Calculated properties

When a surface Al atom (bonded to 5 O, and to O of the adsorbate; 3.4 Å below the adsorbate-free surface's top heavy atom) beside intact adsorbed H2O on amorphous Al2O3 with 7.2 OH per nm² (coverage 0.90 per nm²) is calculated with r2SCAN ΔSCF on r2SCAN+rVV10 geometries (remark: one small patch, and a learned potential made the glass; the surface is metastable, as it has a lower form), the core-level Al 2p3/2 binding-energy shift (relative to the substrate's own line) is 0.09 eV, the initial-state part of the Al 2p3/2 shift (relative to the substrate's own line) is -0.04 eV and the final-state (screening) part of the Al 2p3/2 shift (relative to the substrate's own line) is 0.13 eV.
When a free-standing (110) film of 8 cation layers cut from polar orthorhombic (Pca21) Hf0.5Zr0.5O2 (polar axis c, Hf and Zr in alternate planes, bare) is calculated with one-shot HSE06 on r2SCAN+rVV10 orbitals and geometries (remark: not checked against measurements; the k-mesh can miss a band edge), the electron affinity (from the bulk band edge, mean of both faces) is 1.08 eV.